First-principles data

| compound | symmetry | functional | result |
|---|---|---|---|
| Bi2 Ca1 O8 Sn1 | Cmmm, orthorhombic | r²SCAN | absolute value of eQV_zz/h at the bismuth nucleus 288 MHz; highest Bi NQR frequency 46.5 MHz; Sn-site V_zz 11.9 ×10²¹ V/m²; asymmetry parameter of the electric field gradient at Sn 0.20 |
| CaIrO3 (calcium iridate) | P6_322, hexagonal | r²SCAN | absolute value of eQV_zz/h at the oxygen nucleus 6.54 MHz; highest O NQR frequency 1.96 MHz |